Calculated properties

Na4Bi2O5 (P-3m1) was studied in r2SCAN meta-GGA, where its energy of formation equals -1.38 eV/atom.
Within DFT (PBEsol), alpha-MoSi2 is found to have an energy of formation of -0.60 eV/atom. In experiments on it, the formation enthalpy is -131.4 kJ/mol, or -0.454 eV/atom (298 K).
Within r2SCAN meta-GGA, tetragonal barium silver zinc phosphide (BaAgZnP2) (I-4m2) is found to have an energy of formation of -0.58 eV/atom.
Within r2SCAN meta-GGA, orthorhombic intermetallic LiCeCo (Pnma) is found to have an energy of formation of 0.02 eV/atom.
Mg2InO2(BO3) (P2/m) was studied in r2SCAN meta-GGA, where its energy of formation equals -2.59 eV/atom.
tetragonal lead palladium bromide (PbPdBr6) (P4_2/m) was studied in r2SCAN+rVV10, where its energy of formation equals -0.59 eV/atom.
monoclinic calcium chromium ruthenium oxide (Ca2CrRuO6) (P2_1/c) was studied in r2SCAN meta-GGA, where its energy of formation equals -2.37 eV/atom.
hexagonal sodium palladium germanide (Na2PdGe) (P6_3/mmc) was studied in r2SCAN meta-GGA, where its energy of formation equals -0.24 eV/atom.
Within r2SCAN meta-GGA, orthorhombic calcium mercury oxide (Ca2HgO3) (Amm2) is found to have an energy of formation of -2.31 eV/atom.
Within DFT (PBE), trigonal barium osmium oxide (Ba2OsO6) (P-3m1) is found to have an energy of formation of -1.94 eV/atom.
triclinic C4H2S4 (P1) was studied in r2SCAN+D4, where its energy of formation equals 0.21 eV/atom.
Within r2SCAN meta-GGA, monoclinic intermetallic HfMn5Rh6 (C2/m) is found to have an energy of formation of -0.58 eV/atom.